When CaB$_{2}$SiO$_{6}$ [R$\bar{3}$, no. 148] is calculated with r2SCAN, the average electron effective mass is 2.11 m0. When In$_{3}$Al$_{3}$As$_{4}$Sb$_{2}$ [Cm, no. 8] is calculated with HISS+SOC, the average electron effective mass is 0.10 m0. When LaAs$_{2}$O$_{4}$Br [P4/mmm, no. 123] is calculated with HLE17, the average electron effective mass is 0.23 m0. When Li$_{2}$HfBr$_{2}$I$_{4}$ [C2/m, no. 12] is calculated with r2SCAN (remark: doubtful), the average electron effective mass is 1.19 m0.